* N on O's site near the interface of amorphous SiO2 on amorphous InGaZnO4, 6.5 Å into the amorphous InGaZnO4 from interface 1, at a site bonded to 1 Ga + 1 In + 1 Zn: HSE06 hybrid DFT (remark: one site in one model; one charge is only metastable; the glass itself may hold the carrier; includes a wider rearrangement of the stack; not converged with the cell's size; an unsure charge correction; this method missed its lab check; includes rebonding) E − EV of amorphous InGaZnO4 for the vertical +3 → +4 transition 0.84 eV, E(q = +4, geometry of q = +3) − E(q = +4, relaxed geometry) 2.04 eV, ΔQ (+4/+3) 14.4 amu^½ Å